Simulation summary

formula, symmetry, theory, result
Zr3Ca2O8, #12, r²SCAN shifted to the HSE06 gap, refractive index at 589 nm (nearly perpendicular to the bc plane) 1.87; refractive index at 589 nm (at 5° from c) 1.97; refractive index at 589 nm (along b) 1.98
Tl2ThTe3, C2/m, r²SCAN+rVV10 shifted to the HSE06 gap, refractive index at 589 nm (nearly perpendicular to the ab plane) 3.58; refractive index at 589 nm (along b) 3.60; refractive index at 589 nm (at 3° from a) 3.69